Calculated properties

[r2SCAN] tetragonal Ag₈Cr in I4/mmm, no. 139, neutral Ag vacancy (next to 10 Ag and 2 Cr), 27-atom supercell (remark: doubtful): spin polarization P close to the Fermi level = -9.68 %
[PBEsol] hexagonal Mo₃Mg₂O₈ in P6₃mc, no. 186, Mn at the Mg position (4-fold site), sublattice concentration 1/4 (remark: doubtful: this method may have relaxed the cell to another structure than the given one): spin polarization P close to the Fermi level = 19.49 %, highest spin magnetic moment among all atomic sites = 3.867 Bohr magnetons
[HISS] tetragonal TaCrC₂ in P4/mmm, no. 123, (110) surface, 4.3 Å thick film (remark: doubtful): spin polarization P close to the Fermi level = 50.67 %, highest spin magnetic moment among all atomic sites = 2.577 Bohr magnetons
[r2SCAN] hexagonal CuSrGe in P-6m2, no. 187, Fe at the Cu position, sublattice concentration 1/8: spin polarization P close to the Fermi level = 6.78 %, total spin moment per cell = 2.689 Bohr magnetons, highest spin magnetic moment among all atomic sites = 2.859 Bohr magnetons
[PBEsol] orthorhombic Au₃Ni₁₃ in Amm2, no. 38 (remark: doubtful: the average over energy may be far from the value at the Fermi level itself, and can even change the other way): spin polarization P close to the Fermi level = -63.29 %
[r2SCAN] CoCu5Sn6 in R-3, Mn substituting for Cu (site 1 of 3), 1 in 20 (remark: doubtful): spin polarization P close to the Fermi level = -3.25 %, total spin moment per cell = 4.159 Bohr magnetons
[r2SCAN] Sr3Fe2CoO9 in P-3m1, Ca substituting for Sr (site 2 of 2), 1 in 9: spin polarization P close to the Fermi level = -31.94 %, total spin moment per cell = 29.27 Bohr magnetons, highest spin magnetic moment among all atomic sites = 3.115 Bohr magnetons
[r2SCAN] monoclinic Pd₂LaF₈ in C2/m, no. 12, Ni at the Pd position, sublattice concentration 1/6 (remark: doubtful): spin polarization P close to the Fermi level = -42.79 %, total spin moment per cell = 1 Bohr magnetons
[PBEsol] tetragonal PdFe₄Hf₅ in P4/mmm, no. 123, (101) surface, 9.1 Å thick film (remark: doubtful): spin polarization P close to the Fermi level = -16.45 %
[r2SCAN] Co3Cu4 in R3m, (11-20) surface, 3.7 Å film (remark: doubtful): spin polarization P close to the Fermi level = -47.12 %
[MS1] tetragonal Fe₂CaSiP in I4mm, no. 107, neutral Ca vacancy, 25-atom supercell: spin polarization P close to the Fermi level = -3.94 %, highest spin magnetic moment among all atomic sites = 1.370 Bohr magnetons
[PBEsol] ScCr6Ge6 in P6/mmm, (10-11) surface, 7.6 Å film (remark: doubtful): spin polarization P close to the Fermi level = 4.80 %, highest spin magnetic moment among all atomic sites = 0.976 Bohr magnetons
[BLYP] PtAu2 in I4/mmm, Fe substituting for Pt, 1 in 9: spin polarization P close to the Fermi level = -21.70 %, highest spin magnetic moment among all atomic sites = 3.317 Bohr magnetons
[r2SCAN] monoclinic Ni₂Pd₃ in C2/c, no. 15, (110) surface, 8.2 Å thick film: spin polarization P close to the Fermi level = -65.43 %, highest spin magnetic moment among all atomic sites = 1.209 Bohr magnetons
[r2SCAN+rVV10] tetragonal AuCoSr₂N in P4/mmm, no. 123, neutral Co-on-Au antisite defect, 30-atom supercell (remark: doubtful): spin polarization P close to the Fermi level = -29.03 %, total spin moment per cell = 3.466 Bohr magnetons, highest spin magnetic moment among all atomic sites = 1.949 Bohr magnetons
[r2SCAN] monoclinic Cu₂ScO₄ in C2/c, no. 15: spin polarization P close to the Fermi level = 89.42 %, highest spin magnetic moment among all atomic sites = 0.349 Bohr magnetons
[r2SCAN+rVV10] rhombohedral barium chromate(V) in R-3m, no. 166: spin polarization P close to the Fermi level = 100 %, highest spin magnetic moment among all atomic sites = 0.849 Bohr magnetons
[HSE06] FeAuZn in P4/nmm, (101) surface, 11.3 Å film (remark: doubtful): spin polarization P close to the Fermi level = -24.21 %
[PBEsol] Cu3FeSe4 in P-43m (remark: doubtful): spin polarization P close to the Fermi level = 60.78 %
[r2SCAN+D3(BJ)-ATM] triclinic V₂Mo₂S₅Se₃ in P1, no. 1, In at the Mo position (next to 3 S and 3 Se), sublattice concentration 1/4: spin polarization P close to the Fermi level = -5.04 %, highest spin magnetic moment among all atomic sites = 0.950 Bohr magnetons
[HSE06] tetragonal GaNiPdMn in I-4m2, no. 119, (100) surface, 3.8 Å thick film (remark: doubtful): spin polarization P close to the Fermi level = 16.14 %
[PBEsol] orthorhombic Pt₆Pd₂Ru in Immm, no. 71: spin polarization P close to the Fermi level = -0.12 %
[PBEsol] Al₅Cu₂, thin film exposing the (101) face, t ≈ 8 Å, outermost Cu atoms replaced with Co: spin polarization P close to the Fermi level = -31.50 %
[r2SCAN] Al₂MnGe, thin film exposing the (001) face, thickness: approx. 8 Å, indexing: ordered cell (remark: doubtful): spin polarization P close to the Fermi level = 51.33 %